{"compound": "amorphous InGaZnO4", "system": "Ga atom (bonded to 4 O; 3.31 Å from the defect) at an O vacancy (charge +2; the missing O was bonded to 1 In, 1 Ga and 1 Zn; nearest metals Zn at 2.0 Å, Ga at 2.3 Å, In at 2.5 Å, Ga at 3.1 Å and Ga at 3.3 Å)", "method": "r²SCAN", "remark": "such values missed their lab check; a learned potential made the glass", "C_Q(⁷¹Ga) [MHz]": -13.6, "quadrupolar asymmetry": 0.78}